{"formula": "zinc-blende GeSi", "sg": "F-43m", "case": "interstitial Au, ordered model, charge +1", "xc": "DFT (r2SCAN)", "Au–Si distance to the 3 nearest Si neighbors [Å]": 2.45, "Au–Ge distance to the 3 nearest Ge neighbors [Å]": 2.54}
{"formula": "gaseous SiEt(NMe2)2", "case": "name: bis(dimethylamido)(ethyl)silicon", "xc": "G0W0@ωB97X-D3(BJ)//ωB97X-D3(BJ)", "remark": "not checked against measurements", "binding energy of occupied level 13, counted from the highest, with levels of like energy grouped [eV]": 14.5, "binding energy of occupied level 14, counted from the highest, with levels of like energy grouped [eV]": 14.9, "binding energy of occupied level 15, counted from the highest, with levels of like energy grouped [eV]": 14.9, "binding energy of occupied level 16, counted from the highest, with levels of like energy grouped [eV]": 15.2, "binding energy of occupied level 17, counted from the highest, with levels of like energy grouped [eV]": 15.5, "binding energy of occupied level 18, counted from the highest, with levels of like energy grouped [eV]": 16.1}
{"formula": "clean (100) facet of TiN", "case": "ordered monolayer of the thiol C11H25NS (R-SH → RS* + ½ H2, R = 11-aminoundecyl)", "xc": "BEEF-vdW on rev-vdW-DF2 geometries", "remark": "this kind of calculation missed its lab check", "coverage Γ of lowest E per molecule (tested at 3.2, 3.74 and 4.48) [molecules/nm²]": 4.48}
{"formula": "vapor-phase conversion of RhH(CO)4 and Ga(CH3)3 into Rh(CH3)(CO)4 and GaH(CH3)2 by exchange of ligands", "xc": "r2SCAN-D4//ωB97X-D3(BJ)", "remark": "not checked against measurements", "reaction enthalpy ΔHr (298 K) [kJ mol⁻¹]": 60.4}
{"formula": "the aqueous cleavage of the Si-H bond of SiH2(NH2)-H (a cluster model of hydrogen-rich nitride or polysilazane) by water", "case": "3 further explicit waters, in pure water, associative path", "xc": "ωB97M-V/SMD//B3LYP-D4", "remark": "this method missed its lab check; probably overstates the barrier, as another protonated group would leave first", "largest free energy barrier at 25 °C measured from the reactants or any preceding minimum [kJ mol⁻¹]": 102.7, "per-bond log10 TST rate (rate in s⁻¹) in water alone at T = 25 °C": -5.2}
{"formula": "H at the Σ9 (114)[1-10] symmetric tilt grain boundary in fcc Rh", "case": "interstitial, 0.82 solute atoms per nm²", "xc": "PBEsol + Landauer transport", "remark": "the same calculation in r2SCAN missed its lab check on pure metals' clean boundaries; may not be converged", "solute contribution to the specific grain boundary resistance [fΩ m²]": 0.005, "resistance-area product [fΩ m²]": 0.424, "mean reflection coefficient for electrons [%]": 49.9, "Landauer G/A [×10¹⁵ S/m²]": 1.179}
{"formula": "amorphous Si2N2O surface with 1.7 NH2/nm², 3.4 OH/nm² and 3.4 NH/nm²", "case": "etch step (*N)(*O)2Si(NH2) + HCl(g) → (*N)(*O)2SiCl + NH3(g) (HCl replacing NH2), Si site with initial bond lengths Si-O 1.63, 1.64 Å and Si-N 1.71, 1.72 Å, breaking the 1.71 Å bond, 1.18 nm² cell", "xc": "HSE06-D3(BJ)//r2SCAN+rVV10", "remark": "one patch of a glass that a learned potential made; one site of one small amorphous model; the surface is metastable, as it has a lower form", "computed gap between the highest occupied and lowest unoccupied levels of the thin slab before reaction, including surface states [eV]": 5.19, "position of the slab's highest filled level prior to reaction, with the vacuum level set to zero [eV]": -6.25, "lowest unoccupied level of the slab relative to the vacuum level before reaction [eV]": -1.06}
{"formula": "uncoated rutile-phase GeO2(110)", "case": "ordered monolayer of the sulfonic acid C18H38O3S (R-SO3H → RSO3* + H*, R = octadecyl, H* on a surface anion)", "xc": "rev-vdW-DF2", "remark": "not checked against measurements; sensitive to the slab's thickness; a small difference, which magnifies errors; at one density or more, not every molecule is bonded to the surface; at one density or more, protons moved, so the layer isn't quite the equation's product", "differential reaction energy per molecule from 3.74 to 4.20 molecules/nm² (negative = favorable) [eV]": -2.5}